First-principles data

According to r2SCAN meta-GGA, the point defect Zn_In in InBP2 (space group P3m1, no. 156) (1 in 9) has an a of 3.602 angstrom, a c of 6.296 angstrom, a mean dopant–neighbour distance over the 4 closest atoms of 2.307 angstrom and a change in average atomic volume of -2.483 %.
According to PBE+D3(BJ), SnSSe (space group P63mc, no. 186) (under +1.6% of biaxial strain in the (0001) plane (on the ordered crystal's own axes)) has an a of 3.814 angstrom and a c of 11.54 angstrom.
According to GGA-PBEsol, the point defect S_N (next to 3 Al and 3 Y) in Al2ScYN4 (space group R-3m, no. 166) (1 in 16) has an a of 3.132 angstrom, a c of 30.58 angstrom, a mean dopant–neighbour distance over the 6 closest atoms of 2.411 angstrom and a change in average atomic volume of 3.068 %.
At the GGA-PBE level, ZnCdMg2S4 (space group I-42m, no. 121) (under +1.2% of biaxial strain in the (001) plane) shows an a of 5.781 angstrom and a c of 11.09 angstrom.